First-principles data

Ru-Ir compound Ru2Ir [P-3m1], (0001)-oriented surface, 19.7 Å thick film
functional: PW91
electron work function: 5.21 eV

MnP-type CrP, (010)-oriented surface, 4.5 Å thick film
functional: DFT (r2SCAN)
remark: doubtful
electron work function: 4.70 eV